Calculated properties

With r2SCAN meta-GGA, we obtain for B_i at the NiAl(110)/w-AlN(000$\bar{1}$) (N-terminated) commensurate interface (most stable interstitial site that displaces no host atom, one solute atom per 0.93 nm², matched at 8:11 surface cells, rotated by 12.4°, AlN strained by 3.7% and -2.7%) (remark: not checked against measurements; an idealized interface, with no sites tried inside the AlN) a segregation energy from an interstitial site in bulk NiAl (negative if bound) of -2.32 eV.